formula & symmetry & case & method & remark & result \\
\hline
Mg3HgS3Te & Pmm2 & - & PBEsol & - & minimum optical phonon frequency ω_min at the Γ point (imaginary modes negative) 23.44 cm-1 \\
SrBi2S4 & Cmcm & - & HSE06 & - & ΔHf -0.91 eV per atom \\
Ba2TlIO6 & R-3 & - & r2SCAN+D3(BJ) & - & atomic volume 16.9 Å³/atom \\
CsYCdCl6 & P312 & - & PBEsol & doubtful & harmonic mean of the directional hole effective masses 5.512 m_0 \\
NbS2H & R3m & - & r2SCAN+D3(BJ) & - & cell parameter a 3.322 angstrom; unit-cell parameter c 18.73 angstrom; mass density 4.399 g/cm^3; mean distance to the closest neighbouring atom 2.216 angstrom \\
Pb2GeSSe2 & Imm2 & on the lattice of Pb2SnSSe2 & r2SCAN & - & calculated min. direct gap 0.721 eV \\
Pt5Ag3 & Cmmm & - & PET-OMat-S (machine-learned potential) & - & minimum optical phonon frequency ω_min at the Γ point (imaginary modes negative) 70.76 cm-1 \\
InAl3SbAs3 & P3m1 & on the lattice of GaAl3SbAs3 & r2SCAN & - & minimum optical phonon frequency ω_min at the Γ point (imaginary modes negative) 40.41 cm-1 \\
Ti3Mo5 & C2 & - & PET-OMAD-S (machine-learned potential) & without LO-TO splitting & highest-frequency Γ mode without LO–TO splitting 285 cm-1 \\
CoSn2I6 & C2/m & - & PBEsol & doubtful: it includes the strain energy of another functional's geometry & ΔHf -0.50 eV per atom \\
ZnTiO3 & Cmc2_1 & - & r2SCAN & - & harmonic mean of the directional hole effective masses 1.828 m_0 \\
ordered K0.75Rb0.25TlS & P3m1 & - & BEEF-vdW & - & atomic volume 35.4 Å³/atom \\
Ag2Al & Fm-3m & - & rSCAN & - & calculated VBM–CBM gap 0.00 eV \\
HfCoNiSi3 & R3m & - & PBEsol & - & density of electronic states g(E) within roughly 0.2 eV on either side of the Fermi level 0.351 states/eV per atom \\
SrMgZn2F8 & Cmmm & - & HSE06 & - & calculated VBM–CBM gap 7.28 eV \\
ordered Cd0.2Hg0.8S0.2Se0.8 & Imm2 & - & PBEsol & - & minimum optical phonon frequency ω_min at the Γ point (imaginary modes negative) 18.49 cm-1 \\
Hg2SnPbP4 & I-4 & - & vdW-DF-C09 & - & minimum optical phonon frequency ω_min at the Γ point (imaginary modes negative) 31.59 cm-1 \\
Sc2Se & P6_3/mmc & - & r2SCAN & - & ρab (phonon-limited, 300 K) 96.79 micro-ohm cm; ρph(300 K) along c 113.1 micro-ohm cm; electron-phonon interaction constant lambda 0.748; mean free path of electrons at 300 K 1.521 nm \\
Ti5Ru3 & P4/mmm & - & PBEsol & - & atomic volume 14.6 Å³/atom \\
BiAsTe3 & Cm & - & r2SCAN+rVV10 & doubtful: it includes the strain energy of another functional's geometry & ΔHf -0.10 eV per atom \\
Ti3Cd2 & R-3m & - & r2SCAN & - & total magnetic moment per atom 0.46 μB per atom \\
Rb2ZnCl4 & I4/mmm & - & HSE06 & - & calculated VBM–CBM gap 4.80 eV \\
VFeCoSn & F-43m & - & AM05 & - & density of electronic states g(E) within roughly 0.2 eV on either side of the Fermi level 0.610 states/eV per atom; average Fermi velocity 1.698 10⁵ m/s; spin polarization near the Fermi level 78.30 %; Voigt–Reuss–Hill shear modulus 63.08 GPa; aggregate Young's modulus Y (VRH) 171.7 GPa; stiffness matrix element C11 262.7 GPa \\
ScTi2Al4 & I4/mmm & - & HSE06 & - & atomic volume 17.4 Å³/atom \\